DFT results

| compound | case | theory | remark | result |
|---|---|---|---|---|
| amorphous InGaZnO4 | In atom (bonded to 6 O; 3.56 Å from the defect) at interstitial H (charge -1; as H on metal; nearest metals Zn at 1.7 Å, In at 1.9 Å, Zn at 2.4 Å, In at 3.1 Å and Ga at 3.5 Å) | DFT-r2SCAN | such values missed their lab check, which had only other elements; a learned potential made the glass; usually not the lowest form at this charge; the sign means little, as η is near 1 | QCC C_Q for In-115 -152 MHz; asymmetry η_Q of the quadrupole coupling tensor 0.91 |
| In2O3 in the amorphous state | In atom (neighbours O at 2.05, 2.13, 2.17 and 2.20 Å; H at 1.82 Å; nearest metal In at 3.24 Å; 1.82 Å from the defect) at interstitial H (charge -1; as H on metal; nearest metals In at 1.8 Å, In at 2.0 Å, In at 2.5 Å, In at 3.3 Å and In at 3.7 Å) | HSE06 on r2SCAN geometries | such values missed their lab check, which had only other elements; a learned potential made the glass; usually not the lowest form at this charge; the sign means little, as η is near 1 | QCC C_Q for In-115 -138 MHz; asymmetry η_Q of the quadrupole coupling tensor 0.92 |
| amorphous In-Ga-Zn oxide (In:Ga:Zn = 4:2:3) | In atom (bonded to 6 O; 3.13 Å from the defect) at interstitial H (charge -1; as H on metal; nearest metals Zn at 1.6 Å, In at 2.1 Å, In at 2.9 Å, In at 3.0 Å and In at 3.1 Å) | HSE06 on r2SCAN geometries | such values missed their lab check, which had only other elements; a learned potential made the glass; usually not the lowest form at this charge | QCC C_Q for In-115 148 MHz |
| amorphous In-Ga-Zn oxide (In:Ga:Zn = 4:1:1) | In atom (bonded to 5 O; to 6 O without the defect; 2.85 Å from the defect) at an O vacancy holding one H (charge -1; as H on metal; the missing O was bonded to 3 In and 1 Zn; nearest metals Ga at 1.7 Å, In at 1.7 Å, In at 2.5 Å, In at 2.9 Å and Zn at 3.2 Å) | LAK on r2SCAN geometries | such values missed their lab check, which had only other elements; a learned potential made the glass; metals trap two of the electrons, and in HSE06 such forms are almost never as stable as charge +1 | QCC C_Q for In-115 283 MHz |
| a-InZnO (In:Zn = 2:1) | In atom (bonded to 5 O; 3.62 Å from the defect) at an O vacancy holding one H (charge +1; as H on metal; the missing O was bonded to 3 In; nearest metals In at 2.0 Å, In at 2.1 Å, In at 2.8 Å, In at 3.3 Å and In at 3.7 Å) | DFT-r2SCAN | such values missed their lab check, which had only other elements; a learned potential made the glass | QCC C_Q for In-115 249 MHz; asymmetry η_Q of the quadrupole coupling tensor 0.82 |
| a-InGaO (In:Ga = 2:1) | In atom (bonded to 6 O; 3.83 Å from the defect) at interstitial H (charge -1; as H on metal; nearest metals Ga at 1.8 Å, In at 1.8 Å, In at 2.9 Å, Ga at 3.0 Å and Ga at 3.3 Å) | HSE06 on r2SCAN geometries | such values missed their lab check, which had only other elements; a learned potential made the glass; usually not the lowest form at this charge | QCC C_Q for In-115 108 MHz |
| a-InGaZnO (In:Ga:Zn = 5:1:3) | In atom (bonded to 6 O; 2.68 Å from the defect) at interstitial H (charge +1; as a hydroxyl; nearest metals In at 2.5 Å, In at 2.7 Å, Zn at 2.8 Å, In at 2.9 Å and In at 3.0 Å) | HSE06 on r2SCAN geometries | such values missed their lab check, which had only other elements; a learned potential made the glass | QCC C_Q for In-115 156 MHz |
| amorphous In-Ga oxide (In:Ga = 3:1) | In atom (bonded to 6 O and 1 H; to 6 O without the defect; 1.91 Å from the defect) at interstitial H (charge -1; as H on metal; nearest metals In at 1.8 Å, In at 1.9 Å, Ga at 2.8 Å, Ga at 3.0 Å and Ga at 3.7 Å) | HSE06 on r2SCAN geometries | such values missed their lab check, which had only other elements; a learned potential made the glass; usually not the lowest form at this charge | QCC C_Q for In-115 145 MHz |
| a-InGaZnO (In:Ga:Zn = 3:1:2) | In atom (bonded to 5 O; 3.56 Å from the defect) at interstitial H (charge -1; as H on metal; nearest metals Zn at 1.6 Å, Zn at 1.7 Å, Ga at 3.1 Å, In at 3.3 Å and In at 3.3 Å) | DFT-r2SCAN | such values missed their lab check, which had only other elements; a learned potential made the glass; usually not the lowest form at this charge | QCC C_Q for In-115 -188 MHz; asymmetry η_Q of the quadrupole coupling tensor 0.89 |
| amorphous In-Ga-Zn oxide (In:Ga:Zn = 2:1:2) | In atom (bonded to 5 O; 3.25 Å from the defect) at interstitial H (charge -1; as a hydroxyl; nearest metals Zn at 2.3 Å, Zn at 2.4 Å, In at 2.5 Å, In at 2.7 Å and In at 3.3 Å) | LAK on r2SCAN geometries | such values missed their lab check, which had only other elements; a learned potential made the glass; metals trap two of the electrons, and in HSE06 such forms are almost never as stable as charge +1; includes a lasting rearrangement of the glass | QCC C_Q for In-115 -178 MHz |
| a-InGaZnO (In:Ga:Zn = 10:1:1) | In atom (bonded to 5 O; 2.64 Å from the defect) at interstitial H (charge +1; as a hydroxyl; nearest metals In at 2.6 Å, In at 2.7 Å, In at 2.8 Å, Ga at 3.0 Å and In at 3.2 Å) | DFT-r2SCAN | such values missed their lab check, which had only other elements; a learned potential made the glass | QCC C_Q for In-115 229 MHz; asymmetry η_Q of the quadrupole coupling tensor 0.70 |
| a-InGaZnO (In:Ga:Zn = 5:1:6) | In atom (bonded to 6 O; 3.95 Å from the defect) at interstitial H (charge -1; as H on metal; nearest metals Zn at 1.7 Å, Zn at 1.8 Å, Zn at 2.7 Å, Zn at 3.1 Å and Zn at 3.2 Å) | DFT-r2SCAN | such values missed their lab check, which had only other elements; a learned potential made the glass; usually not the lowest form at this charge | QCC C_Q for In-115 297 MHz; asymmetry η_Q of the quadrupole coupling tensor 0.55 |
| a-InGaZnO (In:Ga:Zn = 2:2:1) | In atom (bonded to 4 O; 3.78 Å from the defect) at interstitial H (charge -1; as H on metal; nearest metals In at 1.7 Å, In at 3.1 Å, In at 3.2 Å, Ga at 3.4 Å and Ga at 3.5 Å) | LAK on r2SCAN geometries | such values missed their lab check, which had only other elements; a learned potential made the glass; usually not the lowest form at this charge; includes a lasting rearrangement of the glass | QCC C_Q for In-115 237 MHz |
| a-InGaO (In:Ga = 1:1) | In atom (bonded to 5 O; 3.25 Å from the defect) at an O vacancy holding one H (charge -1; as H on metal; the missing O was bonded to 3 In; nearest metals In at 1.7 Å, In at 1.9 Å, In at 2.4 Å, Ga at 3.4 Å and In at 3.4 Å) | LAK on r2SCAN geometries | such values missed their lab check, which had only other elements; a learned potential made the glass; metals trap two of the electrons, and in HSE06 such forms are almost never as stable as charge +1 | QCC C_Q for In-115 159 MHz |
| a-InZnO (In:Zn = 1:1) | In atom (bonded to 5 O; to 6 O without the defect; 2.51 Å from the defect) at an O vacancy (charge 0; the missing O was bonded to 3 In and 1 Zn; nearest metals Zn at 1.8 Å, In at 2.0 Å, In at 2.5 Å, In at 2.7 Å and Zn at 2.8 Å) | HSE06 on r2SCAN geometries | such values missed their lab check, which had only other elements; a learned potential made the glass; the sign means little, as η is near 1 | QCC C_Q for In-115 -168 MHz |
| a-InGaZnO (In:Ga:Zn = 2:1:3) | In atom (bonded to 7 O; to 6 O without the defect; 3.96 Å from the defect) at interstitial H (charge -1; as a hydroxyl; nearest metals Zn at 2.4 Å, Ga at 2.5 Å, In at 2.7 Å, In at 2.7 Å and In at 2.7 Å) | LAK on r2SCAN geometries | such values missed their lab check, which had only other elements; a learned potential made the glass; metals trap two of the electrons, and in HSE06 such forms are almost never as stable as charge +1; includes a lasting rearrangement of the glass | QCC C_Q for In-115 -251 MHz |